{"formula": "t-phase HfO2 (P42/nmc) with 6.25% Ho (cation-site basis) and 1.56% compensating O vacancies (O-site basis)", "case": "zero stress, one Hf30Ho2O63 special quasirandom structure (SQS)", "xc": "DFT (LDA)", "remark": "the same calculation in r2SCAN+rVV10 missed its lab check", "energy relative to the polar orthorhombic Pca2_1 phase [meV per formula unit]": 26.1}
{"formula": "antipolar orthorhombic (Pbca) ZrO2 with N on 1.56% of the anion sites and F on 1.56% of the anion sites", "case": "stress-free, Zr32O62NF cell", "xc": "r2SCAN+rVV10", "remark": "not checked against measurements", "energy relative to the polar orthorhombic Pca2_1 phase [meV per formula unit]": -12.2}